Within r2SCAN+rVV10, atomic F adsorbed on bare monoclinic HfO2(001) (coverage 0.95 per nm²) (remark: the surface is metastable, as it has a lower form; a bond of the surface opens) is found to have a shortest interfacial F-Hf bond, adsorbate F to substrate Hf of 2.02 Å.